Calculated properties

We ran PBEsol on HSE06 geometries on Hf on Al's site next to Zr on Al's site in wurtzite AlN (space group P63mc) (charge -1, spin 1/2, about Cs symmetry, nucleus: Al with 4 N at 1.87 to 1.89 Å, 2.82 Å from the atom with the most spin, mean of 2 alike) and found that its ²⁷Al nuclear quadrupole coupling constant (NQCC) is -3.17 MHz and its net unpaired spin inside the atomic Voronoi polyhedron is 0.049 electrons.